RbCuTiN2 in No. 115, -3% uniaxial deformation along [100]
functional: TPSS
calculated band gap: 0.92 eV

InSc2AlN4 in No. 115, (001) biaxial strain, ε = +1.5%
functional: r²SCAN
volume: 13.7 Å³ per atom

SiO2 in P6222
functional: BKS (force field)
remark: doubtful
energy relative to the Cm structure: -153.4 meV/atom

Mn4SeTe3 in No. 99, (001) biaxial strain, ε = +1%
functional: PBE
calculated band gap: 0.46 eV

Sn2SiC2 in No. 160
functional: PET-MAD-S 1.6 (machine-learned potential)
lowest optical phonon at the zone centre (negative if imaginary): -154.8 cm⁻¹

Cu2AgAl in No. 225, cell parameters taken from Cu2NiAl
functional: PBE
calculated band gap: 0.00 eV

Li2GeWO6 in No. 83
functional: MACE-MPA-0 (machine-learned potential)
volume: 10.5 Å³ per atom

aurivilliusite (Hg2OI), +0.8% uniaxial deformation along [100]
functional: PET-MAD-S 1.6+D3(BJ) (machine-learned potential)
energy relative to the unstrained cell: 0.282 meV/atom
uniaxial stress, positive in tension: 0.449 GPa

In3GaAl2N6 in No. 8
functional: PBEsol
mean electron mass: 0.12 electron masses

Sr3V2ReO9 in C2
functional: PBE+U
lattice constant a: 9.700 Å
lattice constant b: 5.630 Å
lattice constant c: 6.894 Å
β of the conventional cell: 90.30 °

CdZnS2 in No. 160
functional: WC
calculated smallest direct gap: 1.234 eV

CdSnS2 in No. 99
functional: LDA
remark: doubtful
density of states within about 0.2 eV of the Fermi level: 0.201 states/eV per atom

CoAsO3 in No. 161, (0001) biaxial strain, ε = +1%
functional: PBEsol
strain normal to the (0001) plane: -0.930 %

ScPb2NbO6 in No. 38, (001) biaxial strain, ε = -2%
functional: MACE-MPA-0 (machine-learned potential)
energy relative to the unstrained cell: 8.780 meV/atom
mean in-plane stress, positive in tension: -4.936 GPa

GeSb2S4 in R3m, at 1.5 GPa
functional: r2SCAN+rVV10
remark: without LO-TO splitting
top optical phonon: 302 cm⁻¹

K2ZnF2Cl2 in I4/mmm
functional: PET-MAD-S 1.6 (machine-learned potential)
bulk modulus: 28 GPa